{"compound": "MgAlInSe4", "space_group": "No. 74", "method": "r²SCAN", "electron effective mass [m0]": 0.33}
{"compound": "Ba3Mg2Cu2As4", "space_group": "No. 164", "method": "r²SCAN", "lowest zone-center optical phonon frequency (negative if imaginary) [1/cm]": 47.52}
{"compound": "Ba2SbBr", "space_group": "No. 123", "system": "in the Sr2SbBr lattice", "method": "SOGGA", "calculated energy gap [eV]": 0.00}
{"compound": "LiHfIrSn", "space_group": "No. 216", "method": "DFT-LDA", "single-crystal elastic constant C44 [GPa]": 114.1, "νH": 0.286, "longitudinal wave speed cL in a polycrystal [km/s]": 4.652, "polycrystalline transverse sound velocity [km/s]": 2.547, "ΘD (elastic) [K]": 335.9}
{"compound": "TaNbRu4Ni2", "space_group": "No. 139", "method": "GGA-PBEsol", "atomic volume [A^3/atom]": 13.5}
{"compound": "CdPbSn2Te4", "space_group": "No. 10", "method": "PET-OMAD-S (machine-learned potential)", "heat of formation [eV per atom]": -0.30}
{"compound": "Al2PAs", "space_group": "No. 156", "method": "DD-PBE0", "calculated energy gap [eV]": 2.32}
{"compound": "Cs3LaIn2S6", "space_group": "No. 8", "method": "HSE", "remark": "doubtful: it includes the strain energy of another functional's geometry", "heat of formation [eV per atom]": -1.26}
{"compound": "SnPb3C2Ge2", "space_group": "No. 25", "method": "r²SCAN", "maximum first-shell bond length around tin [Å]": 2.274}
{"compound": "HfZrBr5Cl", "space_group": "No. 8", "method": "rVV10", "heat of formation [eV per atom]": -1.66}
{"compound": "Cs2CaMgSb2", "space_group": "P-4m2", "system": "on the lattice of Cs2CaMgBi2", "method": "HSE", "calculated Eg^dir [eV]": 1.700}
{"compound": "Co2CuAl2", "space_group": "No. 8", "method": "EAM (force field)", "remark": "doubtful: it relaxed to a cell whose proportions differ from the given one's by over 8%", "largest normal-mode wavenumber at the simulation cell's Brillouin-zone center [1/cm]": 368.0}
{"compound": "La5TiAl2C2", "space_group": "I4/mmm", "method": "PET-MAD-S 1.6 (machine-learned potential)", "modulus of rigidity (Hill average) [GPa]": 38.75, "Young's modulus E in the Hill approximation [GPa]": 96.87, "largest normal-mode wavenumber at the simulation cell's Brillouin-zone center [1/cm]": 501.4, "νH": 0.250, "longitudinal wave speed cL in a polycrystal [km/s]": 4.660, "polycrystalline transverse sound velocity [km/s]": 2.691}
{"compound": "La2SSeH2", "space_group": "No. 164", "method": "r²SCAN", "calculated energy gap [eV]": 2.52}
{"compound": "In2PbGeTe2", "space_group": "No. 8", "system": "(001) in-plane biaxial strain of +3%", "method": "r²SCAN+rVV10", "strain-induced change in total energy [meV atom⁻¹]": 13.45, "average in-plane stress (tensile positive) [GPa]": 1.940}
{"compound": "Zn2CoSn", "space_group": "P63/mmc", "method": "r²SCAN", "single-crystal elastic constant C33 [GPa]": 191.0, "single-crystal elastic constant C44 [GPa]": 39.45, "νH": 0.341, "longitudinal wave speed cL in a polycrystal [km/s]": 4.475, "polycrystalline transverse sound velocity [km/s]": 2.197, "ΘD (elastic) [K]": 294.3}